Computed values

PdAuAl2 (space group C2/m); DFT (r2SCAN); density: 9.286 g/cm³; mean distance to the nearest neighbour: 2.583 Å; lattice constant a: 12.95 Å; lattice constant b: 3.129 Å; lattice constant c: 6.454 Å; β of the conventional cell: 102.1 °
FeSi2 (space group No. 12); optB88-vdW; theoretical band gap: 0.00 eV [lab value: FeSi2 (β, orthorhombic, Cmce): band gap 0.87 eV (298 K, direct)]
Ca2FeN2 (space group C2/m); DFT (PBEsol) (remark: not the ground state); magnetic moment: 0.39 μB/atom
CoFe3Mn (space group No. 107); DFT (r2SCAN); lattice constant a: 2.821 Å
TaCo2Ni (space group I-4m2), +3% shear strain between [100] and [001]; WC; magnetic moment: 0.40 μB/atom
La2AgAuO4 (space group P-1), +2% uniaxial strain along [010]; DFT (PBEsol); electron effective mass: 0.55 m_e
CdMgSe3Zn (space group No. 186); DFT (r2SCAN); hole mass (harmonic mean over directions): 0.516 m_e
BiNaO6SrTi (space group No. 216); DFT (PBEsol); formation energy: -2.16 eV/atom
CaAsS3 (space group R-3), on the lattice of CaPS3; r2SCAN+D3(BJ); hole mass (harmonic mean over directions): 1.558 m_e
Sc6CuTeSe (space group P-62m); DFT-LDA (remark: doubtful: it includes the strain energy of another functional's geometry); energy relative to the P-6 order: 1.542 meV/atom
Cu2La2PbSn (space group No. 187); DFT (r2SCAN); formation energy: -0.61 eV/atom
AgBa2O6Sb (space group No. 87), +2.4% uniaxial deformation along [001], cell otherwise fixed; revTPSS; electron effective mass: 2.13 m_e
In3AlNSb3 (space group P3m1); DFT (PBEsol) (remark: without LO-TO splitting); highest zone-center phonon: 500 cm-1
Na2LiFeH6 (space group P-3m1), spins parallel; DFT (PBEsol); volume: 10.7 Å³/atom
AlAs4In2Y (space group No. 139); SCAN+rVV10; density of states within about 0.2 eV of the Fermi level: 0.340 states/eV per atom
Cs2F6LiRh (space group No. 164), [11-20] axis strained uniaxially by -2%; PBEsol+DMFT; largest lasting moment of a d shell in the paramagnet: 0.040 μB; largest instantaneous moment of a d shell: 0.807 μB
LiNbO3-type O3TiZn, [0001] axis strained uniaxially by +1.2%; DFT (PBEsol); energy relative to the unstrained cell: 0.742 meV/atom; uniaxial stress, positive in tension: 2.339 GPa
GeRu8 (space group No. 139); r2SCAN+rVV10; density of states within about 0.2 eV of the Fermi level: 0.835 states/eV per atom
Al3BN6Sc2 (space group No. 146), ε_biax = +1% in the (0001) plane; DFT (PBEsol); hole mass (harmonic mean over directions): 3.073 m_e; energy relative to the unstrained cell: 1.805 meV/atom; mean in-plane stress, positive in tension: 2.798 GPa
CuFS (space group No. 12); RPA@r2SCAN; formation energy: -0.74 eV/atom
C10H14O4Pt (space group No. 2), pressurized to 2 GPa; HISS; electron effective mass: 2.26 m_e
Ba3GaO (space group No. 221); DFT (r2SCAN); density of states within about 0.2 eV of the Fermi level: 0.936 states/eV per atom
C5H6N2O5 (space group No. 2); MGGAC (remark: doubtful); electron effective mass: 6.08 m_e
Li2SeTeTl2 (space group No. 99); hybrid DFT (HSE06); formation energy: -0.79 eV/atom
Y3Ni3Cd2N2 (space group R-3m), on the lattice of Y3Ni3Zn2N2; hybrid DFT (HSE06); theoretical band gap: 0.00 eV
Co2CuSi2 (space group R3m); DFT (r2SCAN) (remark: doubtful: it includes the strain energy of another functional's geometry); formation energy: -0.14 eV/atom
Ca2MoN4Sr (space group No. 31); PET-MAD-S 1.6 (machine-learned potential); shear modulus (Hill average): 27.01 GPa; Young's modulus (Hill average): 72.78 GPa; Poisson's ratio (Hill average): 0.347; longitudinal speed of sound in a polycrystal: 5.508 km/s; transverse speed of sound in a polycrystal: 2.663 km/s; elastic Debye temperature: 343.7 K
BaCuSb (space group P63/mmc); DFT (PBEsol); lattice constant a: 4.545 Å; density: 6.364 g/cm³; mean distance to the nearest neighbour: 2.924 Å; shortest distance from Sb to its first shell of neighbours: 2.624 Å; longest distance from Sb to its first shell of neighbours: 2.624 Å [lab value: a = 4.614, c = 9.412 Å (BeZrSi type)]
NbIrSi (space group Pnma), on the lattice of ZrIrSi; rSCAN; density of states within about 0.4 eV of the Fermi level: 0.411 states/eV per atom
KNaZnCdBiSb (space group P3m1); hybrid DFT (HSE06); density of states within about 0.2 eV of the Fermi level: 0.029 states/eV per atom
CaCl6Li2Pb (space group No. 146); PET-OMAD-S (machine-learned potential); lowest optical phonon at the zone centre (negative if imaginary): 69.01 cm⁻¹
CsGaO2 (space group No. 227); MACE-MPA-0 (machine-learned potential); volume: 19.5 Å³/atom